DFT-PBEsol run on AgCuPt in #156 finished: ρλ perpendicular to the c-axis = 7.722 10⁻¹⁶ Ω m², ρ × λ parallel to the c axis = 12.58 10⁻¹⁶ Ω m²
DFT-PBE run on WAlN₂ in #156 finished: ρλ perpendicular to the c-axis = 16.30 10⁻¹⁶ Ω m², ρ × λ parallel to the c axis = 7.852 10⁻¹⁶ Ω m²
vdW-DF-cx run on gamma-titanium aluminide finished: ρλ perpendicular to the c-axis = 8.207 10⁻¹⁶ Ω m², ρ × λ parallel to the c axis = 10.33 10⁻¹⁶ Ω m²
DFT-PBEsol run on LaHg₂ in #191 finished: ρλ perpendicular to the c-axis = 16.29 10⁻¹⁶ Ω m², ρ × λ parallel to the c axis = 7.650 10⁻¹⁶ Ω m²
PBE+D3(BJ) run on 1T-NiTe2 in P-3m1 finished: ρλ perpendicular to the c-axis = 12.15 10⁻¹⁶ Ω m², ρ × λ parallel to the c axis = 12.43 10⁻¹⁶ Ω m²
DFT-PBE run on D022 VNi₃ finished: ρλ perpendicular to the c-axis = 11.96 10⁻¹⁶ Ω m², ρ × λ parallel to the c axis = 12.31 10⁻¹⁶ Ω m²
DFT (LDA) run on Ti in P6/mmm finished: ρλ perpendicular to the c-axis = 14.26 10⁻¹⁶ Ω m², ρ × λ parallel to the c axis = 16.31 10⁻¹⁶ Ω m²
DFT-PBE run on NbZrC₂ in #166 finished: ρλ perpendicular to the c-axis = 11.62 10⁻¹⁶ Ω m², ρ × λ parallel to the c axis = 9.963 10⁻¹⁶ Ω m²